When the reaction Hdmap* → dmap* + H* on Al/Cu-terminated θ-CuAl2(101) (Hdmap: 1-dimethylamino-2-propanol, dmap: 1-dimethylamino-2-propoxide) is calculated with rev-vdW-DF2, the TS O···H distance (bond cleavage) is 1.38 Å, the TS imaginary mode frequency with a frozen slab (absolute value) is 1132 cm⁻¹, the net Bader charge of the adsorbate at the transition state is -0.68 e and the ΔE_ZPE‡ for the forward reaction is -0.20 eV.